compound, system, theory, remark, result
V_O defect in the interface region of Al₂O₃ on Al₀.₂₅Ga₀.₇₅N(0001), "depth 1.1 Å in a-Al₂O₃ from interface 2 with the N face (0001̄) of Al₀.₂₅Ga₀.₇₅N, site with 3 Al neighbours", TASK, one site in one model; a nearby site is lower; a lower state of another sort isn't counted; the defect moves or rebonds away from this site; a lower structure may be missing; the same calculation in HSE06 missed its lab check, thermodynamic charge transition level ε(+2/0) referenced to the Al₀.₂₅Ga₀.₇₅N valence band maximum 1.00 eV
interstitial H near Si₃N₄-covered polar faces of Al₀.₂₅Ga₀.₇₅N, "5.0 Å into the amorphous Si3N4 from interface 1, the metal face, (0001), of Al0.25Ga0.75N against Si3N4, bonded to 1 N at charge +1, bonded to 1 Si at charge -1", HISS, one site in one model; one charge is only metastable; its depth differs with its charge; the same calculation in HSE06 missed its lab check, thermodynamic charge transition level ε(+1/0) referenced to the Al₀.₂₅Ga₀.₇₅N valence band maximum 5.45 eV
interstitial H near SiO₂-covered polar faces of Al₀.₂₅Ga₀.₇₅N, "4.8 Å into the Al0.25Ga0.75N from interface 2, the N face, (000-1), of Al0.25Ga0.75N against SiO2, bonded to 1 N at charge +1, bonded to 2 Al + 1 Ga at charge -1", TASK, one site in one model; one charge is only metastable; the same calculation in HSE06 missed its lab check, thermodynamic charge transition level ε(+1/0) referenced to the Al₀.₂₅Ga₀.₇₅N valence band maximum 3.73 eV